Simulation summary

When Fe4Ni [R-3m] is calculated with r2SCAN, the shear modulus is 83 GPa and the Young's modulus is 216 GPa.

We ran r2SCAN on Ca3In2O6 [Pbam] and found that its shear modulus is 62 GPa and its Young's modulus is 160 GPa.

We ran r2SCAN on YTa2Al4 [I4/mmm] and found that its shear modulus is 90 GPa and its Young's modulus is 219 GPa.

We ran r2SCAN on Sc2In2S [R-3m] and found that its shear modulus is 27 GPa and its Young's modulus is 73 GPa.

When BiSnSbO6 [P312] is calculated with r2SCAN, the shear modulus is 66 GPa and the Young's modulus is 172 GPa.

When NiTeO4 [P2/c] is calculated with r2SCAN, the shear modulus is 86 GPa and the Young's modulus is 221 GPa.

When Gd2GaSbO7 [Imma] is calculated with r2SCAN, the shear modulus is 99 GPa and the Young's modulus is 252 GPa.

We ran r²SCAN+rVV10 on Ag2Ga2TeS3 [C2] and found that its shear modulus is 15 GPa and its Young's modulus is 42 GPa.